Simulation summary

1. RbHS (#36), under 3 GPa pressure: PBEsol ΔH relative to Cmcm -11.81 meV per atom